| crystal | space group | theory | density of electronic states g(E) within roughly 0.2 eV on either side of the Fermi level [states/eV per atom] |
|---|---|---|---|
| PbGe5 | Imm2 | OFR2 | 0.067 |